Crystal & Case & Method & Remark & Result \\
\hline
hydroxylated α-cristobalite SiO$_{2}$(101) (single silanols, 4.9 OH/nm²) & band of the torsion of OH bonded to Si (one mode per cell) at the reacting site after the step O-HfCl3* + N2H4 → O-HfCl2(NHNH2)* + HCl (earlier: HfCl4 binds at O-H and loses Cl as HCl), slab model with a cell area of 1.6 nm² & PBEsol & not checked against measurements; another conformer than in r2SCAN+rVV10; the product may have lower forms & out-of-plane IR intensity per cell 1.6 km/mol \\
2×1-reconstructed (100) face of silicon with each row consisting of identically oriented NH$_{2}$–Si–Si–H dimers & band of the antisymmetric C-H stretch of CH3 bonded to C (6 modes per cell) at the reacting site after the step N-H* + Hf(NEtMe)4 → N-Hf(NEtMe)3* + HNEtMe, slab model with a cell area of 1.2 nm² & PBEsol & not checked against measurements; the product may have lower forms; rough, from few k-points & IR band intensity per simulation cell (sum over both field directions parallel to the surface) 140 km/mol \\